Computed values

compound  space group  system  method  result
Sc2Pt4AlSi  Amm2  -  r²SCAN  cell parameter a 7.103 Å; unit cell dimension b 3.576 Å; cell length c 10.15 Å
Zn₆SSe₂Te₃  P3m1, #156  -  MACE-MPA-0 (machine-learned potential)  Voigt–Reuss–Hill shear modulus 21.20 GPa; Hill-averaged Young's modulus 55.37 GPa; c11 81.02 GPa; c12 33.77 GPa; c13 26.53 GPa; c33 92.88 GPa
Zr₂Ta₂MoC₅  C2/m, #12  P-on-C substitution (P_{C}) (next to 6 Ta), 1 in 15  PBEsol  ΔE_sub 1.39 eV
ordered In₀.₂Ga₀.₈As  Cm, #8  Ge-on-As substitution (Ge_{As}) (site 4 of 5), 1 in 15  r²SCAN  cell parameter a 13.50 Å; unit cell dimension b 4.063 Å; cell length c 9.965 Å; mean dopant-site bond length (CN = 4) 2.460 Å; volumetric strain based on volume per atom 0.055 %